First-principles data

Q: What does ωB97M-V//r2SCAN+rVV10 give for the reaction Cl* + Hf(MeCp)2Me(OMe) → OMe* + Hf(MeCp)2MeCl (Hf(MeCp)2Me(OMe) = methoxo(methyl)bis(methylcyclopentadienyl)hafnium) on chlorinated monoclinic HfO2(-111), with 2.3 terminal Cl and 6.9 bridging Cl per nm² (1.31 nm² cell) (remark: r2SCAN+rVV10 missed its lab check on barriers; includes the strain of a crowded layer)?
A: The activation barrier (from the adsorbed state) is 1.84 eV and the transition-state energy (relative to the separated reactants) is 0.95 eV.

Q: What does rev-vdW-DF2//r2SCAN+rVV10 give for the reaction O-H* + Hf(MeCp)2Me2 → O-Hf(MeCp)2Me* + CH4 (Hf(MeCp)2Me2 = dimethylbis(methylcyclopentadienyl)hafnium) on TiN(111) capped by 1 ML O in the next-layer N positions, with one in three O bearing H (simulation cell cross-section 1.62 nm²) (remark: r2SCAN+rVV10 missed its lab check on barriers; a higher saddle may lie on the way)?
A: The activation barrier (from the adsorbed state) is 0.69 eV and the transition-state energy (relative to the separated reactants) is -0.23 eV.